Crystal, Symmetry, Case, Theory, Remark, Result
clean wz-ZnO(10-10) surface, -, "surface O atom (bonded to 4 Zn; 0.1 Å below the adsorbate-free surface's top heavy atom) beside reacted NF3 (split into FN (on O) and 2 × F (on Zn)), 0.75 nm⁻² coverage", r2SCAN ΔSCF on r2SCAN+rVV10 geometries, "its lab check passed, but had no case like this; other products may be lower", "E_B(O 1s) (adsorbate-free surface E_vac = 0, calibrated to one experimental line) 535.05 eV; E_B(O 1s) − E_B(substrate O 1s) -0.41 eV; O 1s initial-state shift vs. the substrate line -0.56 eV; final-state (screening) contribution to the O 1s binding energy shift from the substrate line 0.15 eV"
zinc-blende GaAs, F-43m, "Ir on Ga's site, in its lowest form at each charge", DD-r2SCAN, the spin is unsure, "ε(+1/0) − E_v 0.53 eV; dε(+1/0)/dP, referenced to the VBM -3 meV/GPa; pressure coefficient of the energy separation from the (+1/0) level up to the CBM 117 meV/GPa"
gas-phase proton-transfer reaction RhCl3F3 + HCl → RhCl4F2 + HF, -, -, PW6B95-D3(BJ)//ωB97X-D3(BJ), "the same calculation in ωB97M-V missed its lab check on activation energies; a ground state's spin is unsure; a species has a lower, rearranged form", enthalpy change from separated reactants to the quartet-path TS at 298 K -20.2 kJ mol⁻¹
wurtzite gallium(III) nitride, -, "defect pair of Ga-site Mg and a Ga vacancy, spin magnetic moments of 2 and 1 μB in charge states +2 and +1, respectively", HISS + one-dimensional multiphonon theory with HSE06 coupling, "the same atoms are lower as another defect; such values missed their lab check badly, and real capture can be far faster", direct MPE hole capture cross section at room temperature (initial charge +1) 4.1e-18 cm²
molybdenite (molybdenum disulphide), "P63/mmc, hexagonal", "defect pair of S-site O and Mo-site Ti, 2H polytype, at the measured lattice, charge -2, atom: Ti with 1 O at 2.02 Å and 5 S at 2.41 to 2.42 Å, part of the defect", r²SCAN, -, ground-state q_Bader(Ti) 1.68 e
amorphous In-Zn oxide (In:Zn = 2:1), -, "O atom (bonded to 2 In and 1 Zn; to 3 In and 1 Zn without the defect; 1.91 Å from the defect) at interstitial H (charge -1; as a hydroxyl; nearest metals Zn at 2.4 Å, In at 2.5 Å, Zn at 2.6 Å, In at 2.8 Å and In at 3.1 Å)", r²SCAN, "not checked against measurements; a learned potential made the glass; metals trap two of the electrons, and in HSE06 such forms are almost never as stable as charge +1; includes a lasting rearrangement of the glass; without the cell's charged background, about 0.2 eV higher per unit of positive charge; with the core hole its sign may differ", initial-state O 1s core-level shift (CLS) from the mean O binding energy in the defect-free film -0.41 eV; initial-state ΔBE(O 1s) vs. the same atom without the defect -0.56 eV
(0001) surface of AlN with three fluorine atoms for every four outermost aluminum atoms, -, "surface Al atom (bonded to 3 N; 1.9 Å below the adsorbate-free surface's top heavy atom) beside intact adsorbed InMe3, 1.00 nm⁻² coverage", PBEsol ΔSCF on r2SCAN+rVV10 geometries, "its lab check passed, but had no case like this; the slab has an unscreened polarization field; partly dissociated, with a bond stretched by over 18%; the slab's own field lowers the top's lines by roughly 0.55 eV against the substrate's; at best metastable, as a reacted form is lower; a bond of the surface opens", E_B(Al 2p3/2) − E_B(substrate Al 2p3/2) 0.55 eV
"monoclinic (P21/c) ZrO2 with Al on 12.5% of the cation sites and compensating vacancies on 3.12% of the O sites, with the dopants filling adjacent cation planes in turn, normal to the polar phase's c axis", -, "stress-free, Zr28Al4O62 cell", HSE, the monoclinic phase is strongly distorted, "direction-averaged clamped-strain static permittivity 18.6; smallest principal static relative permittivity, strain-clamped 16.1; intermediate principal static dielectric constant (strain-clamped) 18.5; largest principal static dielectric constant at fixed strain 21.3"